Simulation summary

Task: estimate the Boltzmann equation in r2SCAN result for tetragonal Zn₂SeS (P4̄m2, No. 115) (temperature: 300).
Answer: mean phonon thermal conductivity at 300 K calculated with the r2SCAN functional 18.9 W/mK, smallest eigenvalue of the κ_L tensor at 300 K (r2SCAN-BTE) 17.05 W/mK, ratio of maximum to minimum directional lattice thermal conductivity at 300 K from the Boltzmann transport equation with the r2SCAN functional 1.16, r2SCAN BTE mode-averaged phonon linewidth normalized by frequency at 300 K 1.35 % and off-diagonal fraction κ_OD/κ_L at 300 K (BTE, r2SCAN) 0.42 %

Task: estimate the r²SCAN result for tetragonal Ge₃O₄(AsO₄) (P4̄, No. 81).
Answer: formation energy -1.4 eV per atom